DFT results

With RPBE, we obtain for Cl substituting for Co at the coincidence interface of B20 CoSi(001) with N-terminated TiN(111) (one solute atom per 1.15 nm², matched at 6:15 surface cells, rotated by 0°, TiN strained by 1.5% and -2.4%) (remark: not checked against measurements; an idealized interface, with no sites tried inside the TiN; the host has moments that may be an artifact; the interface was relaxed in a higher electronic state; the solute relaxes over 1 Å off that site) an E_seg,min (from a substitutional site in bulk CoSi, negative if bound) of -4.10 eV.